Computed values

Crystal & System & Method & Remark & Lower bound of log10 of the TaN(100)-to-SiO$_2$ uptake-rate ratio at 150 °C & Lower bound of log10 of the TaN(100)-to-SiO$_2$ uptake-rate ratio at 250 °C & Lower bound of log10 of the TaN(100)-to-SiO$_2$ uptake-rate ratio at 350 °C & Upper limit of log10 of the uptake rate on TaN(100) over that on SiO$_2$ at 150 °C & Upper limit of log10 of the uptake rate on TaN(100) over that on SiO$_2$ at 250 °C & Upper limit of log10 of the uptake rate on TaN(100) over that on SiO$_2$ at 350 °C \\
\hline
bare cubic TaN(100), distorted versus amorphous SiO2 with 4.1 OH per nm² & initial uptake of Mo(C6H6)2 with no inhibitor, precursor at 10 Pa & transition-state theory on optB88-vdW//r2SCAN+rVV10 (no better than guessing on published processes) & r2SCAN+rVV10 missed its lab check on sticking probabilities; first steps on ideal surfaces, not a film's selectivity; one patch of a glass that a learned potential made; the limits are for a further step that takes 1 s or no time; the slab has a lower form; this approach missed its lab check on selectivity; uptake on SiO2 may be too low; uptake on TaN(100) is rough & 0.0 & 0.5 & 1.0 & 3.4 & 6.2 & 8.1 \\